According to r2SCAN+D3(BJ), Zr substituting for Ba (4-fold site) in palmierite-type Ba3Nb2O8 (R-3m) (1 in 6) (remark: doubtful: the moment doesn't fit the electron count, so bands are partly filled on this k-mesh) has a net magnetic moment of the simulation cell (spin only) of 1.75 μB and a largest single-site spin moment (m_max) of 0.494 μB.